Calculated properties

## CuZn₁₅ (space group P-6m2, no. 187), neutral Zn vacancy defect (site 3 of 5), 48-atom supercell, Zn-rich conditions
SevenNet-l3i5 (machine-learned potential) results
E_f: 0.30 eV

## Mo₄S₂Se₃Te₃ (space group P1, no. 1), Sb substituting for Te (site 2 of 3), 1 in every 6 substituted
optB88-vdW results
remark: doubtful: it includes the strain energy of another functional's geometry
ΔE_sub: 1.23 eV

## Cd₃Zn₂S₃Te₂(010) surface (space group Cm, no. 8), film thickness 8.3 Å
PBEsol results
calculated minimum vertical band gap: 1.750 eV

## YAlGe (space group I4/mmm, no. 139), neutral antisite Ge on the Al sublattice, pure-element reservoirs, 30-atom supercell
r2SCAN results
E_f: 0.60 eV